cyclo[CH(O)CH2CHCHCHCH](ads) + O(ads) → cyclo[CCH2CH(O)CHCHCH](ads) + OH(ads) on Mo(110) by rev-vdW-DF2 (remark: this method missed its lab check) => activation barrier from the separately adsorbed reactants 1.50 eV
reaction Ru(C2H5)Cp(CO)2* + H* → RuCp(CO)2* + C2H6* on Ru(0001) by optB88-vdW//rev-vdW-DF2 (remark: the same calculation in rev-vdW-DF2 missed its lab check) => activation barrier from the separately adsorbed reactants 1.12 eV